DFT results

crystal; system; method; remark; ⁶⁷Zn NMR quadrupolar coupling parameter C_Q [MHz]; η_Q
amorphous InGaZnO4; "Zn atom (bonded to 4 O; 2.85 Å from the defect) at an O vacancy (charge +2; the missing O was bonded to 1 Ga and 2 Zn; nearest metals Zn at 2.6 Å, Zn at 2.8 Å, Zn at 2.9 Å, Ga at 2.9 Å and Ga at 3.5 Å)"; r2SCAN meta-GGA; "such values missed their lab check; a learned potential made the glass"; -23.0; 0.32